Simulation summary

HSE06 predicts that hexagonal Re2C [P6_3/mmc] (remark: not checked against measurements) has a spin-summed Fermi surface area of 27.3 Å⁻², a mean Fermi velocity v_F of 9.81 ×10⁵ m/s and a density of states at the Fermi level of 0.200 states/(eV atom). LAK predicts that cubic Ni2ZnGe [Fm-3m] (remark: not checked against measurements) has a spin-summed Fermi surface area of 42.5 Å⁻², a mean Fermi velocity v_F of 7.16 ×10⁵ m/s and a density of states at the Fermi level of 0.437 states/(eV atom). TASK predicts that LiPd2Sn [Fm-3m] (remark: not checked against measurements; the lattice has imaginary phonons at 295 K in one or more functionals) has a spin-summed Fermi surface area of 37.0 Å⁻², a mean Fermi velocity v_F of 10.6 ×10⁵ m/s and a density of states at the Fermi level of 0.342 states/(eV atom). PBEsol predicts that A15 Mo3Al [Pm-3n] (remark: not checked against measurements) has a spin-summed Fermi surface area of 20.9 Å⁻², a mean Fermi velocity v_F of 5.14 ×10⁵ m/s and a density of states at the Fermi level of 0.404 states/(eV atom).